formula; method; shortest C-Ru distance (adsorbate C, surface Ru) [angstrom]; shortest O-Ru distance (adsorbate O, surface Ru) [angstrom]; longest C-C bond length in the adsorbate [angstrom]; r(C–O) within the adsorbate [angstrom]
CH2CHC(O)CHCCHC* on Ru(0001); rev-vdW-DF2; 2.00; 2.05; 1.48; 1.32